Computed values

transition-state theory on r²SCAN+rVV10 predicts that Co(CO)3(NO) adsorbed on a full inhibitor layer of (dimethylamino)trimethylsilane (bound by SiMe3(NMe2) → SiC5H14N* + ½ H2; 1.9 per nm²), less one molecule per cell, on bare Ru(0001) (1.57 nm² cell, gas at 10 Pa) (remark: not checked against measurements; with estimated vibrations) has a log10 of the equilibrium fractional coverage by the intact molecule, ignoring reactions (250 °C) of 0.0.
r²SCAN+rVV10 gives HfCl4 adsorbed on a full inhibitor layer of aniline (bound by aniline → C6H6N* + ½ H2; 2.4 per nm²) on clean tantalum (110) surface (slab cell with a surface area of 1.23 nm²) a shortest distance from the molecule's Cl to an inhibitor's H of 2.30 Å, a shortest distance from the molecule's Hf to an inhibitor's C of 2.31 Å, a height of the precursor's Hf above the undisturbed layer's top heavy atom of 2.3 Å and a net Bader charge of the adsorbed molecule of -0.27 e.
transition-state theory on optB88-vdW//r²SCAN+rVV10 predicts that the reaction HfCp(OMe)3 → Hf(C5H5)(OMe)2* + OMe* (HfCp(OMe)3 = (cyclopentadienyl)trimethoxohafnium) at a full inhibitor layer of acetylacetone (enol) (bound by Hacac → C5H7O2* + ½ H2; 2.7 per nm²) on clean copper (111) surface (1.48 nm² supercell, gas pressure 10 Pa) (remark: not checked against measurements; a product has no bond to the surface, and might desorb; an unconfirmed saddle; the inhibitors move aside, over an unknown barrier; the product can fall back, so it assumes a further step that takes 1 s; with estimated vibrations) has a log10 of the net rate per site in s⁻¹, ignoring competing reactions (150 °C) of -5.3, a log10 of the net rate per site in s⁻¹, ignoring competing reactions (250 °C) of -7.4 and a log10 of the net rate per site in s⁻¹, ignoring competing reactions (350 °C) of -8.8.
rev-vdW-DF2//r²SCAN+rVV10 predicts that the reaction MoCl5 → MoCl4* + Cl* at a full inhibitor layer of butanethiol (bound by BuSH → C4H9S* + ½ H2; 7.0 per nm²), less one molecule per cell, on clean rhodium (111) surface (slab cell with a surface area of 0.99 nm²) (remark: not checked against measurements; an inhibitor lifts off the surface, over an unknown barrier; includes a rearrangement of the surface; its electronic state is in doubt; r2SCAN+rVV10's magnetism here may be an artefact; the inhibitors move aside, over an unknown barrier; the reference layer relaxed to a lower form; the top may be a constrained point on the way into the layer) has a transition-state energy (relative to the separated reactants) of 2.47 eV and a shift of the transition-state energy by the inhibitor (inhibited less uninhibited surface, each at its best site) of 6.64 eV.
r²SCAN+rVV10 gives tricarbonyl(trimethylenemethane)ruthenium adsorbed on a full inhibitor layer of (dimethylamino)trimethylsilane (bound by SiMe3(NMe2) + H* → SiC3H9* + C2H7N; 2.8 per nm²), less one molecule per cell, on wurtzite CoO(0001) with 5.7 bridging OH per nm² (a model of cobalt's native oxide) (1.40 nm² cell) a shortest distance from the molecule's O to the surface's H of 2.11 Å, a height of the precursor's Ru above the undisturbed layer's top heavy atom of 1.0 Å and a net Bader charge of the adsorbed molecule of -0.04 e.
transition-state theory on r²SCAN+rVV10 gives the reaction [C3H7O]* + Ru(tmm)(CO)3 → [C3H7O]Ru(tmm)(CO)2* + CO (Ru(tmm)(CO)3 = tricarbonyl(trimethylenemethane)ruthenium) at a full inhibitor layer of isopropanol (bound by iPrOH → C3H7O* + ½ H2; 5.0 per nm²) on clean (100) surface of TiN (1.78 nm² supercell, gas pressure 10 Pa) (remark: not checked against measurements; from a constrained structure, not a true saddle; the final products' energy is unknown; with estimated vibrations) a log10 of the net rate per site in s⁻¹, ignoring competing reactions (150 °C) of -69.9, a log10 of the net rate per site in s⁻¹, ignoring competing reactions (250 °C) of -57.0 and a log10 of the net rate per site in s⁻¹, ignoring competing reactions (350 °C) of -48.2.
optB88-vdW//r²SCAN+rVV10 predicts that the reaction Hf(NMe2)4 → HfC8H24N4(H)* (in which the surface's O-H bond parts, with what it took from the surface in brackets; Hf(NMe2)4 = tetrakis(dimethylamido)hafnium) at a full inhibitor layer of benzoic acid (bound by PhCOOH + OH* → C7H5O2* + H2O; 5.0 per nm²) on amorphous HfO2 with 6.7 OH per nm² (1.19 nm² cell) (remark: not checked against measurements; a surface atom is drawn up, over an unknown barrier; from a constrained structure, not a true saddle; one patch of a glass that a learned potential made) has a transition-state energy (relative to the separated reactants) of 2.80 eV and an activation barrier (from the adsorbed state) of 3.82 eV.
r²SCAN+rVV10 predicts that the reaction O-[C3H9Si]* + MoO2Cl2 → O-MoOCl2(O[C3H9Si])* at a full inhibitor layer of (dimethylamino)trimethylsilane (bound by SiMe3(NMe2) + H* → SiC3H9* + C2H7N; 2.8 per nm²) on hydroxylated wurtzite ZnO(0001), with 5.6 bridging OH per nm² (1.44 nm² cell) (remark: other bonds change too; the polar slab has an unscreened field) has a Bader charge of the reacting Si atom at the transition state of 2.99 e and a Bader charge of the reacting Mo atom at the transition state of 2.58 e.
transition-state theory on rev-vdW-DF2//r²SCAN+rVV10 predicts that the reaction O-H* + HfCl4 → O-HfCl3* + HCl at a full inhibitor layer of (dimethylamino)dimethyl(octyl)silane (bound by SiMe2(nOct)(NMe2) + H* → SiC10H23* + C2H7N; 2.8 per nm²), less one molecule per cell, on a-SiO2 (4.1 OH/nm²) (1.45 nm² supercell, gas pressure 10 Pa) (remark: not checked against measurements; an unconfirmed saddle; one patch of a glass that a learned potential made; the reference layer relaxed to a lower form; the slab has a lower form; with estimated vibrations) has a Arrhenius activation energy of the reaction from the adsorbed state (250 °C) of 0.82 eV, a log10 of the rate constant of the reaction from the adsorbed state in s⁻¹ (250 °C) of 5.2, a log10 of the reverse rate constant in s⁻¹ (250 °C) of 12.2 and a log10 of the reaction probability per collision (250 °C) of -5.3.
transition-state theory on r²SCAN+rVV10 predicts that the reaction MoO2Cl2 → MoO2Cl* + Cl* on (0001) surface of cobalt with all fcc hollow sites occupied by hydrogen atoms (0.84 nm² supercell, gas pressure 10 Pa) (remark: this method missed its lab check on sticking probabilities; an unconfirmed saddle; another reaction may be faster; with estimated vibrations) has a Arrhenius activation energy of the reaction from the adsorbed state (250 °C) of 1.30 eV, a log10 of the prefactor of the reaction from the adsorbed state in s⁻¹ (250 °C) of 13.0, a log10 of the rate constant of the reaction from the adsorbed state in s⁻¹ (250 °C) of 0.4, a log10 of the reverse rate constant in s⁻¹ (250 °C) of 12.2 and a log10 of the forward rate per site in s⁻¹, ignoring the reverse reaction (250 °C) of -8.2.
rev-vdW-DF2//r²SCAN+rVV10 predicts that the reaction MoCl5 → MoCl4* + Cl* at a full inhibitor layer of (dimethylamino)trimethylsilane (bound by SiMe3(NMe2) → SiC3H9* + C2H6N*; 1.2 per nm²), less one molecule per cell, on tungsten (110) surface with an ordered (2×1) oxygen adlayer in three-fold hollows at half-monolayer coverage (slab cell with a surface area of 1.70 nm²) (remark: not checked against measurements; from a constrained structure, not a true saddle) has a transition-state energy (relative to the separated reactants) of -2.49 eV and an activation barrier (from the adsorbed state) of 0.61 eV.
transition-state theory on r²SCAN+rVV10 predicts that the reaction Mo(MeCp)(CO)2(NO) → Mo(CO)2(NO)* + MeCp* (Mo(MeCp)(CO)2(NO) = dicarbonyl(methylcyclopentadienyl)(nitrosyl)molybdenum) on amorphous MoO3 with 4.1 OH per nm² (a model of molybdenum's native oxide) (1.46 nm² cell, gas at 10 Pa) (remark: this method missed its lab check on sticking probabilities; a lower path may exist; a structure isn't fully relaxed; one patch of a glass that a learned potential made; other bonds change too; the saddle may be that of another motion; with estimated vibrations) has a log10 of the net rate per site in s⁻¹, ignoring competing reactions (150 °C) of -17.2, a log10 of the net rate per site in s⁻¹, ignoring competing reactions (250 °C) of -14.4, a log10 of the net rate per site in s⁻¹, ignoring competing reactions (350 °C) of -12.5 and a log10 of the net rate per site in s⁻¹, ignoring competing reactions (450 °C) of -11.2.
optB88-vdW//r²SCAN+rVV10 predicts that the reaction MoO2Cl2 → MoOCl2* + O* at a full inhibitor layer of 1-octanethiol (bound by OctSH → C8H17S* + ½ H2; 5.9 per nm²), less one molecule per cell, on clean molybdenum (110) surface (slab cell with a surface area of 1.54 nm²) (remark: not checked against measurements; the inhibitors move aside, over an unknown barrier; the reference layer relaxed to a lower form) has a reaction energy (from the separated reactants to the adsorbed products) of -3.56 eV.
transition-state theory on r²SCAN+rVV10 predicts that the reaction MoO2(acac)* + H2 → (MoO2(acac)·H2)* (with its H-H bond parted) on amorphous TiO2 with 4.1 OH per nm² after the reaction O-H* + MoO2(acac)2 → O-MoO2(acac)* + Hacac (1.46 nm² supercell, gas pressure 10 Pa) (remark: not checked against measurements; a structure isn't fully relaxed; one patch of a glass that a learned potential made; the precursor's own reaction is doubtful; with estimated vibrations) has a log10 of the net rate per site in s⁻¹, ignoring competing reactions (150 °C) of -19.8, a log10 of the net rate per site in s⁻¹, ignoring competing reactions (250 °C) of -15.4, a log10 of the net rate per site in s⁻¹, ignoring competing reactions (350 °C) of -12.4 and a log10 of the net rate per site in s⁻¹, ignoring competing reactions (450 °C) of -10.3.
transition-state theory on ωB97M-V//r²SCAN+rVV10 predicts that the reaction MoOCl3* + H2 → MoHCl3(OH)* on AlN(0001) terminated by 75% Al-NH2 and 25% Al-NH3, following the surface step N-H(s) + MoOCl4 → N-MoOCl3(s) + HCl (1.00 nm² supercell, gas pressure 10 Pa) (remark: not checked against measurements; the polar slab has an unscreened field; the precursor's own reaction is doubtful; with estimated vibrations) has a log10 of the rate constant of the reaction from the adsorbed state in s⁻¹ (250 °C) of -10.0.
transition-state theory on HSE06-D3(BJ)//r²SCAN+rVV10 gives the reaction O-H* + AlMe2(OiPr) → O-AlMe2* + iPrOH (AlMe2(OiPr) = isopropoxodimethylaluminium) at a full inhibitor layer of aniline (bound by aniline + OH* → C6H6N* + H2O; 4.5 per nm²), less one molecule per cell, on a-Al2O3 (7.2 OH/nm²) (1.11 nm² supercell, gas pressure 10 Pa) (remark: not checked against measurements; from a constrained structure, not a true saddle; one patch of a glass that a learned potential made; the slab has a lower form; the top may be a constrained point on the way into the layer; with estimated vibrations) a log10 of the net rate per site in s⁻¹, ignoring competing reactions (150 °C) of -8.7, a log10 of the net rate per site in s⁻¹, ignoring competing reactions (250 °C) of -8.1 and a log10 of the net rate per site in s⁻¹, ignoring competing reactions (350 °C) of -7.8.
transition-state theory on rev-vdW-DF2//r²SCAN+rVV10 gives the reaction Ru(PhEt)(Et-chd) → Ru(PhEt)* + Et-chd (Ru(PhEt)(Et-chd) = (1-ethyl-1,4-cyclohexadiene)(ethylbenzene)ruthenium) on Si(100) (2×1) reconstructed surface with every dimer atom capped by one Cl (1.18 nm² supercell, gas pressure 10 Pa) (remark: this method missed its lab check on sticking probabilities; a lower path may exist; a spin crossing wasn't calculated; crowded by its periodic images) a log10 of the reverse rate constant in s⁻¹ (250 °C) of 7.4 and a log10 of the reaction probability per collision (250 °C) of -18.8.
transition-state theory on optB88-vdW//r²SCAN+rVV10 (no better than guessing on published processes) gives the initial uptake of (benzene)(1,3-cyclohexadiene)ruthenium with no inhibitor on pristine Ru(0001) compared to a-Al2O3 with a surface OH density of 7.2 per nm² (under 10 Pa of precursor) (remark: r2SCAN+rVV10 missed its lab check on sticking probabilities; first steps on ideal surfaces, not a film's selectivity; one patch of a glass that a learned potential made; the limits are for a further step that takes 1 s or no time; the slab has a lower form; this approach missed its lab check on selectivity; uptake on Al2O3 may be too low; uptake on Ru(0001) may be too high) a upper limit of log10 of the uptake rate on Ru(0001) over that on Al2O3 (250 °C) of 7.9 and a upper limit of log10 of the uptake rate on Ru(0001) over that on Al2O3 (350 °C) of 9.7.
transition-state theory on optB88-vdW//r²SCAN+rVV10 predicts that tetrakis(dimethylamido)zirconium adsorbed on a full inhibitor layer of aniline (bound by aniline + OH* → C6H6N* + H2O; 2.3 per nm²), less one molecule per cell, on hydroxylated monoclinic ZrO2(-111), with 4.5 bridging OH per nm² (1.33 nm² cell, gas at 10 Pa) (remark: not checked against measurements; with estimated vibrations) has a log10 of the equilibrium fractional coverage by the intact molecule, ignoring reactions (250 °C) of -2.0.
r²SCAN+rVV10 gives H2 adsorbed on β-Si3N4(0001) with 6.0 OH and 6.0 NH per nm², carrying the product of O-H* + MoCp2H2 → O-MoH(C5H5)2* + H2 (slab cell with a surface area of 1.50 nm²) (remark: the slab has a lower form) a shortest distance from the molecule's H to the surface's H of 2.43 Å and a net Bader charge of the adsorbed molecule of 0.00 e.
transition-state theory on r²SCAN+rVV10 gives the reaction Hf(MeCp)2Me(OMe) → Hf(MeCp)2(OMe)* + Me* (Hf(MeCp)2Me(OMe) = methoxo(methyl)bis(methylcyclopentadienyl)hafnium) on clean platinum (111) surface (1.07 nm² supercell, gas pressure 10 Pa) (remark: this method missed its lab check on sticking probabilities; a higher saddle may lie on the way; an approximate top, which may be no true saddle; its electronic state is in doubt; the saddle may be that of another motion; with estimated vibrations) a Arrhenius activation energy of the reaction from the adsorbed state (250 °C) of 0.22 eV, a log10 of the prefactor of the reaction from the adsorbed state in s⁻¹ (250 °C) of 13.1, a log10 of the rate constant of the reaction from the adsorbed state in s⁻¹ (250 °C) of 10.9, a log10 of the reverse rate constant in s⁻¹ (250 °C) of -7.4 and a log10 of the reaction probability per collision (250 °C) of 0.0.
r²SCAN+rVV10 predicts that the reaction [C4H9S]* + MoO2Cl2 → Cl* + [C4H9S]MoO2Cl at a full inhibitor layer of butanethiol (bound by BuSH → C4H9S* + ½ H2; 6.5 per nm²) on clean (110) surface of NiAl (slab cell with a surface area of 0.92 nm²) (remark: not checked against measurements; a lower path may exist; an inhibitor lifts off the surface, over an unknown barrier; from a constrained structure, not a true saddle; includes a rearrangement of the surface; the top may be a constrained point on the way into the layer) has a transition-state energy (relative to the separated reactants) of 0.82 eV.
r²SCAN+rVV10 gives H2 adsorbed on a full inhibitor layer of aniline (bound by aniline → C6H6N* + H*; 4.5 per nm²) on clean C54-TiSi2(001) (slab cell with a surface area of 1.57 nm²) (remark: this method missed its lab check on layers' densities and losses; the slab has a lower form) a molecular adsorption energy (negative if bound) of -0.20 eV.
optB88-vdW//r²SCAN+rVV10 predicts that the reaction RuCpEt(CO)2 → C9H9O2Ru* + H* (by C-H scission, on the surface's metal atoms; RuCpEt(CO)2 = dicarbonyl(cyclopentadienyl)(ethyl)ruthenium) on bare TaN(100), cubic phase, distorted (slab cell with a surface area of 1.54 nm²) (remark: r2SCAN+rVV10 missed its lab check on barriers; a structure isn't fully relaxed; its electronic state is in doubt; the ideal slab's distortion is peculiar to this cell) has an activation barrier (from the adsorbed state) of 1.38 eV and a transition-state energy (relative to the separated reactants) of -1.28 eV.
rev-vdW-DF2//r²SCAN+rVV10 predicts that a full inhibitor layer of butylphosphonic acid (bound by BuPO3H2 + OH* → PC4H10O3* + H2O) on disordered RuO2 layer on Ru(0001), with 3.8 OH per nm² (a model of ruthenium's native oxide) (1.57 nm² cell, 3.8 molecules per nm²) (remark: r2SCAN+rVV10 missed its lab check on layers' densities and losses; its electronic state is in doubt; one patch of a glass that a learned potential made; sensitive to the site) has a mean reaction energy per molecule of -1.01 eV.